When the homogeneous gas-phase protolytic reaction between SnCl2 and HBr producing SnBrCl and HCl is calculated with ωB97X-D3(BJ), the length of the new tin–bromine bond in the first reaction product is 2.49 Å, the Mayer bond order (MBO) of the newly formed Sn–Br bond in the first product is 1.04, the Hirshfeld atomic charge of tin in product 1 is 0.46 e, the r_H–Cl (new bond in product 2) is 1.28 Å and the second-product Mayer bond order for the newly created H–Cl bond is 0.99.